Calculated properties

Calculations on GaRu3Ti2 [P4/mmm, #123] with r²SCAN yield a density of states N(E) averaged over approximately E_F ± 0.2 eV of 0.380 states/eV per atom. With LDA, we obtain for Sn3Au2 [R-3c, #167] a density of states N(E) averaged over approximately E_F ± 0.2 eV of 0.444 states/eV per atom.